| Formula | System | Theory | Remark | log10 of the reaction rate per free site in s⁻¹ from the gas phase at 1 Torr and 25 °C | log10 of the reaction rate per free site in s⁻¹ from the gas phase at 1 Torr and 250 °C | log10 of the reaction rate per free site in s⁻¹ from the gas phase at 1 Torr and 600 °C |
|---|---|---|---|---|---|---|
| H-Ge(111) surface with each top Ge atom singly terminated | etch step (*Ge)3GeH + HBr(g) → (*Ge)2GeHBr + *GeH (HBr breaking the Ge-Ge back bond), 1.25 nm² cell | transition-state theory on RPBE//r2SCAN+rVV10 | r2SCAN+rVV10 missed its lab check on barriers | -27.8 | -14.5 | -7.3 |